According to WC, LaCr4Se8 (space group R-3m) (spins ferromagnetic) has a density of states within about 0.4 eV of the Fermi level of 0.404 states/eV per atom, a spin polarisation near the Fermi level of 86.49 % and a largest spin moment on one atom of 2.703 μB.
According to GGA-PBEsol, LaBiFe2O6 (space group Pmn21, orthorhombic) has a density of states within about 0.4 eV of the Fermi level of 0.607 states/eV per atom, a spin polarisation near the Fermi level of -62.91 % and a largest spin moment on one atom of 2.608 μB.
According to r²SCAN, TaTiIr10 (space group Pmmm, orthorhombic) (ε_biax = -2% in the (001) plane) has a density of states within about 0.4 eV of the Fermi level of 0.706 states/eV per atom and a mean in-plane stress, positive in tension of -13.03 GPa.
According to HSE, Ge3Sn8C (space group P3m1, trigonal) (ε_biax = -3% in the (0001) plane) has a density of states within about 0.4 eV of the Fermi level of 0.120 states/eV per atom.
According to GGA-PBEsol, B4Al2PSb5 (space group P3m1, trigonal) has a density of states within about 0.4 eV of the Fermi level of 0.151 states/eV per atom.
According to GGA-PBEsol, HfCuGa (space group Pnma, orthorhombic) (keeping the HfCuSi lattice) has a density of states within about 0.4 eV of the Fermi level of 0.558 states/eV per atom.
According to DFT-LDA, ZrMo2SnSe8 (space group P2/m, monoclinic) (P = 4 GPa) has a density of states within about 0.4 eV of the Fermi level of 0.433 states/eV per atom.
According to WC, WCo2Rh (space group I4/mmm, tetragonal) (P = 5 GPa) (remark: doubtful: the run may have ended in a false, metastable or unconverged electronic or spin state) has a density of states within about 0.4 eV of the Fermi level of 1.585 states/eV per atom and a largest spin moment on one atom of 0.000 μB.